Calculated properties

1. ScPdSn [No. 186]: PBEsol formation energy -0.87 eV per atom
2. LaHTeS [No. 6]: MS1 formation energy -1.20 eV per atom